Computed values

| crystal | space group | system | method | result |
|---|---|---|---|---|
| Ca₂In₂Te₅ | P-3m1 | - | r²SCAN+rVV10 | r2SCAN-BTE phonon thermal conductivity at 300 K, maximised over all directions 4.14 W m⁻¹ K⁻¹ |
| Cs2SnSb2S6 | P-3 | - | r²SCAN+rVV10 | net magnetic moment μ 0.00 μ_B/atom |
| Na2ZnO2 | P21/c | - | strained cells' stresses (r²SCAN) | longitudinal elastic stiffness given to AMSET 111 GPa |
| Hf₃Se₂ | P6₃/mmc | (10-10) surface plane | r²SCAN+rVV10 | work function Φ 4.14 eV |